With PW6B95-D3(BJ)//ωB97X-D3(BJ), we obtain for an intermediate of the gas-phase ligand exchange Rh(EtCp)(chd) + AlH3 → RhH(chd) + AlH2(EtCp) (singlet, with both the old and the new bonds; chd: 1,3-cyclohexadiene) (remark: not checked against measurements) an enthalpy at 298 K relative to the separated reactants of -75.1 kJ/mol. Calculations on the reactant complex of the gas-phase ligand exchange Cu(P(CH3)3)(acac) + BH3 → CuH(P(CH3)3) + BH2OC(CH3)(CHC(CH3)(O)) (singlet; acac: acetylacetonate) with PW6B95-D3(BJ)//ωB97X-D3(BJ) (remark: not checked against measurements) yield an enthalpy at 298 K relative to the separated reactants of -122.6 kJ/mol. With PBE0-D3(BJ)//ωB97X-D3(BJ), we obtain for the reactant complex of the gas-phase protolysis InF3 + CH3C(O)OH → In(CH3C(O)O)F2 + HF (singlet) (remark: not checked against measurements) an enthalpy at 298 K relative to the separated reactants of -151.5 kJ/mol. With PW6B95-D3(BJ)//ωB97X-D3(BJ), we obtain for the AlH(CH3)2···CH3C(O)OH reactant complex on the gas-phase protonolysis pathway to Al(CH3C(O)O)(CH3)2 + H2 (singlet state) (remark: not checked against measurements) an enthalpy at 298 K relative to the separated reactants of -113.1 kJ/mol. With r2SCAN-D4//ωB97X-D3(BJ), we obtain for the entrance-channel complex of the gas-phase NiClF + HF → NiF2 + HCl protolysis (triplet state) (remark: not checked against measurements) an enthalpy at 298 K relative to the separated reactants of -56.4 kJ/mol. With ωB97M-V//ωB97X-D3(BJ), we obtain for an intermediate of the gas-phase ligand exchange Ru(CH3)Cp(CO)2 + AlCl3 → Ru(CH3)Cl(CO)2 + AlCpCl2 (singlet, with both the old and the new bonds) (remark: not checked against measurements) an enthalpy at 298 K relative to the separated reactants of -19.9 kJ/mol. Calculations on the reactant complex of the gas-phase ligand exchange MoH2(EtCp)2 + Zn(C2H5)2 → MoH(C2H5)(EtCp)2 + ZnH(C2H5) (singlet) with PBE0-D3(BJ)//ωB97X-D3(BJ) (remark: not checked against measurements) yield an enthalpy at 298 K relative to the separated reactants of -51.5 kJ/mol. Calculations on the reactant complex of the gas-phase reaction Si(CH3)2(N(CH3)2)2 + Si(OH)3(Si(OH)3) → Si(CH3)2(N(CH3)2)(Si(OH)3) + Si(OH)3(N(CH3)2) (singlet; second reactant: a molecular model of an oxygen vacancy, which is an Si-Si bond; surface modeled: silica) with PW6B95-D3(BJ)//ωB97X-D3(BJ) (remark: not checked against measurements) yield an enthalpy at 298 K relative to the separated reactants of -42.3 kJ/mol. Calculations on an intermediate in the gas-phase exchange of ligands between WBr5 and AlH(CH3)2 to give WHBr4 and Al(CH3)2Br (doublet, with both the old and the new bonds, off the path) with PBE0-D3(BJ)//ωB97X-D3(BJ) (ωB97X-V for some structures) (remark: not checked against measurements; strong spin-orbit coupling is left out) yield an enthalpy at 298 K relative to the separated reactants of -161.7 kJ/mol. With PBE0-D3(BJ)//ωB97X-D3(BJ), we obtain for the reactant complex of the gas-phase ligand exchange MoCp2Cl2 + BH3 → MoHCp2Cl + BH2Cl (singlet state) (remark: not checked against measurements) an enthalpy at 298 K relative to the separated reactants of -87.9 kJ/mol. Calculations on the reactant complex of the gas-phase oxidative addition Rh(EtCp)(CO) + PH3 → RhH(EtCp)(PH2)(CO) (singlet state) with PBE0-D3(BJ)//ωB97X-D3(BJ) (remark: not checked against measurements) yield an enthalpy at 298 K relative to the separated reactants of -200.4 kJ/mol. Calculations on the reactant complex of the gas-phase oxidative addition Rh(acac)(CO) + H2S → RhH(acac)(SH)(CO) (singlet; acac: acetylacetonate) with PBE0-D3(BJ)//ωB97X-D3(BJ) (remark: not checked against measurements) yield an enthalpy at 298 K relative to the separated reactants of -142.0 kJ/mol. With PBE0-D3(BJ)//ωB97X-D3(BJ), we obtain for the encounter complex for gas-phase conversion of Co(CH2CHCH2)(CO)3 and AlI3 into CoI(CO)3 and Al(CH2CHCH2)I2 by ligand exchange (singlet state) (remark: not checked against measurements) an enthalpy at 298 K relative to the separated reactants of -61.7 kJ/mol. Calculations on the encounter complex for gas-phase conversion of GaH2F and AlH3 into GaH3 and AlH2F by ligand exchange (singlet state) with ωB97M-V//ωB97X-D3(BJ) (remark: not checked against measurements) yield an enthalpy at 298 K relative to the separated reactants of -98.2 kJ/mol. Calculations on the entrance-channel complex of the gas-phase Sn(CH3O)Cl + CH3OH → Sn(CH3O)2 + HCl protolysis (singlet state) with PBE0-D3(BJ)//ωB97X-D3(BJ) (remark: not checked against measurements) yield an enthalpy at 298 K relative to the separated reactants of -56.5 kJ/mol. Calculations on the reactant complex of the gas-phase silylation YCl3 + Si2Cl6 → Y(SiCl3)Cl2 + SiCl4 (singlet) with ωB97M-V//ωB97X-D3(BJ) (remark: not checked against measurements) yield an enthalpy at 298 K relative to the separated reactants of -61.9 kJ/mol. With PBE0-D3(BJ)//ωB97X-D3(BJ), we obtain for the encounter complex for gas-phase conversion of InH(CH3)2 and BH3 into InH2(CH3) and BH2CH3 by ligand exchange (singlet state) (remark: not checked against measurements) an enthalpy at 298 K relative to the separated reactants of -156.8 kJ/mol. With r2SCAN-D4//ωB97X-D3(BJ), we obtain for the product complex of the gas-phase protolysis WF6 + CH3C(O)OH → W(CH3C(O)O)F5 + HF (singlet) (remark: not checked against measurements) an enthalpy at 298 K relative to the separated reactants of 16.7 kJ/mol. Calculations on the reactant complex of the gas-phase protolysis NbH3Cp2 + HI → NbH2Cp2I + H2 (singlet state) with ωB97M-V//ωB97X-D3(BJ) (remark: not checked against measurements) yield an enthalpy at 298 K relative to the separated reactants of -21.9 kJ/mol. With PBE0-D3(BJ)//ωB97X-D3(BJ), we obtain for the product complex of the gas-phase ligand exchange ScCp3 + AlCl3 → ScCp2Cl + AlCpCl2 (singlet state) (remark: not checked against measurements) an enthalpy at 298 K relative to the separated reactants of -180.4 kJ/mol. Calculations on the product complex of the gas-phase ligand exchange SnCl2 + Al(N(CH3)2)3 → Sn(N(CH3)2)Cl + Al(N(CH3)2)2Cl (singlet state) with ωB97M-V//ωB97X-D3(BJ) (remark: not checked against measurements) yield an enthalpy at 298 K relative to the separated reactants of -222.6 kJ/mol. With ωB97M-V//ωB97X-D3(BJ), we obtain for the product complex of the gas-phase ligand exchange GaF3 + Al(N(CH3)2)3 → Ga(N(CH3)2)F2 + Al(N(CH3)2)2F (singlet state) (remark: not checked against measurements) an enthalpy at 298 K relative to the separated reactants of -341.3 kJ/mol. Calculations on the reactant complex of the gas-phase protolysis WH2Cp2 + CH3CH2OH → WH2(CH3CH2O)Cp + CpH (singlet state) with ωB97M-V//ωB97X-D3(BJ) (remark: not checked against measurements) yield an enthalpy at 298 K relative to the separated reactants of -31.5 kJ/mol. With PW6B95-D3(BJ)//ωB97X-D3(BJ), we obtain for the reactant complex of the gas-phase silylation Ru(Me-amd)2(CO)2 + SiH2Cl2 → Ru(Me-amd)(SiHCl2)(CO)2 + HMe-amd (singlet; HMe-amd: N,N'-dimethylacetamidine, Me-amd: N,N'-dimethylacetamidinate) (remark: not checked against measurements) an enthalpy at 298 K relative to the separated reactants of -20.5 kJ/mol. Calculations on an intermediate in the gas-phase exchange of ligands between IrCl(CO)3 and SiH(CH3)3 to give IrH(CO)3 and SiCl(CH3)3 (singlet, Ir–Cl not yet broken, Ir–H already formed, no other reacting bond present) with r2SCAN-D4//ωB97X-D3(BJ) (remark: not checked against measurements) yield an enthalpy at 298 K relative to the separated reactants of -57.5 kJ/mol. With r2SCAN-D4//ωB97X-D3(BJ), we obtain for the reactant complex of the gas-phase ligand exchange Sn(N(CH3)2)4 + AlCl3 → Sn(N(CH3)2)3Cl + Al(N(CH3)2)Cl2 (singlet) (remark: not checked against measurements) an enthalpy at 298 K relative to the separated reactants of -183.5 kJ/mol. With r2SCAN-D4//ωB97X-D3(BJ), we obtain for the product complex of the gas-phase silylation MnCp2 + SiH4 → Mn(SiH3)Cp + CpH (sextet) (remark: not checked against measurements; a ground state's spin is unsure) an enthalpy at 298 K relative to the separated reactants of 70.9 kJ/mol. Calculations on the reactant-complex minimum on the gas-phase potential energy surface for the oxidative addition Co(CO)3 + CH3OH → CoH(CH3O)(CO)3 (S = 1/2) with PW6B95-D3(BJ)//ωB97X-D3(BJ) (remark: not checked against measurements) yield an enthalpy at 298 K relative to the separated reactants of -29.9 kJ/mol. Calculations on an intermediate of the gas-phase ligand exchange Cu(dmap)2 + SiH2Cl2 → CuH(dmap) + SiHCl2OCH(CH2N(CH3)2)(CH3) (doublet, with both the old and the new bonds; dmap: 1-dimethylamino-2-propoxide) with ωB97M-V//ωB97X-D3(BJ) (remark: not checked against measurements) yield an enthalpy at 298 K relative to the separated reactants of -49.9 kJ/mol. Calculations on the product complex of the gas-phase ligand exchange ScCp2Cl + GeH4 → ScHCp2 + GeH3Cl (singlet) with ωB97M-V//ωB97X-D3(BJ) (remark: not checked against measurements) yield an enthalpy at 298 K relative to the separated reactants of 91.6 kJ/mol. With r2SCAN-D4//ωB97X-D3(BJ), we obtain for the encounter complex for gas-phase conversion of TiHI3 and AlH3 into TiH2I2 and AlH2I by ligand exchange (singlet state) (remark: not checked against measurements) an enthalpy at 298 K relative to the separated reactants of -152.0 kJ/mol. With ωB97M-V//ωB97X-D3(BJ), we obtain for the entrance-channel complex of the gas-phase PtF6 + PH3 → Pt(PH2)F5 + HF protolysis (triplet state) (remark: not checked against measurements; strong spin-orbit coupling is left out) an enthalpy at 298 K relative to the separated reactants of -197.1 kJ/mol.